Calculated properties

Sr2HfSnO6 (100) [I4/m], film 11.3 angstroms in thickness by LDA → electron affinity 3.6 eV
GaAlAs2, (11-20) film, about 8 Å thick ({110} on the underlying cubic axes) by LDA → electron affinity 4.4 eV
α-PbO [P4/nmm], sheet, 3 layers by r2SCAN+rVV10 → electron affinity 2.4 eV
CoCrCl6, sheet by vdW-DF2 → electron affinity 6.1 eV
Sb2Te3 [R-3m], sheet, 2 layers by PBE+D3 → electron affinity 4.3 eV
GeSb2Te4 [R3m], freestanding sheet, number of layers: 2 by r2SCAN+rVV10 (remark: doubtful) → electron affinity 5.4 eV
BiSb (001) [P2/c], film 6.4 angstroms in thickness by PBE → electron affinity 3.6 eV
CdSiCl6 [R3], freestanding sheet, number of layers: 2 by LDA (remark: doubtful) → electron affinity 4.2 eV